Task: estimate the HSE06 result for SrAuS2 in C2/m, #12.
Answer: S-site bond distance averaged over the first neighbor shell 2.370 Å

Task: estimate the r2SCAN result for CdGa4S7 in C2/c, #15.
Answer: S-site bond distance averaged over the first neighbor shell 2.280 Å

Q: What does r2SCAN give for Ta2NbS4 in Pm, #6?
A: The S-site bond distance averaged over the first neighbor shell is 2.539 Å.

Q: What does HSE06 give for Ag3POS3 in Cm, #8?
A: The S-site bond distance averaged over the first neighbor shell is 2.306 Å.

Task: estimate the PBEsol result for GdTaS4 in C2/c, #15.
Answer: S-site bond distance averaged over the first neighbor shell 2.391 Å

Task: estimate the r2SCAN result for LiS8 in Cm, #8.
Answer: S-site bond distance averaged over the first neighbor shell 1.895 Å

Q: What does r2SCAN give for Au3BiS4 in C2/m, #12?
A: The S-site bond distance averaged over the first neighbor shell is 2.667 Å.

Task: estimate the PBEsol result for WS3 in P21/c, #14.
Answer: S-site bond distance averaged over the first neighbor shell 2.264 Å

Task: estimate the r2SCAN result for TaWS5 in C2/c, #15.
Answer: S-site bond distance averaged over the first neighbor shell 2.399 Å

Q: What does r2SCAN give for Mg2Cd3ZnS6 in P2/m, #10?
A: The S-site bond distance averaged over the first neighbor shell is 2.654 Å.

Task: estimate the r2SCAN result for Ni3S4 in C2/m.
Answer: S-site bond distance averaged over the first neighbor shell 2.320 Å

Q: What does rVV10 give for C8H8BrNS2 in P21, #4?
A: The S-site bond distance averaged over the first neighbor shell is 1.745 Å.